Simulation summary

amorphous InGaZnO4 of low density (4.75 g/cm³), O atom (bonded to 2 In, 1 Ga and 1 Zn at 1.88 to 2.31 Å), defect-free, quenched sample 2; HSE06 on r2SCAN geometries (remark: such values missed their lab check; a learned potential made the glass); ¹⁷O QCC (C_Q) -2.51 MHz